First-principles data

Compound  Symmetry  Method  C11 [GPa]  C12 [GPa]  C13 [GPa]  C33 [GPa]  C44 [GPa]  C66 [GPa]
Pd4AgAu5  P4/mmm  r2SCAN meta-GGA  156  157  150  161  83.3  92.8